First-principles data

With DFT (r2SCAN), we obtain for Cu4TiS4 (I-42m) a valence-band separation E_v1 − E_v2 of 0.00 eV.